LaIrIn2 (space group Cmcm), (001) face, slab thickness = 12.2 Å | HSE06 hybrid DFT | density of electronic states g(E) within roughly 0.2 eV on either side of the Fermi level 0.493 states/eV per atom
HfCo6Zn5, (010) film, about 12 Å thick ({110} on the underlying cubic axes) | N12 | density of electronic states g(E) within roughly 0.2 eV on either side of the Fermi level 1.103 states/eV per atom